Simulation summary

When the gas-phase dissociation SiPhF3 → SiF3 + Ph is calculated with r2SCAN-D4//ωB97X-D3(BJ) (remark: not checked against measurements), the BDE(0 K) is 4.36 eV.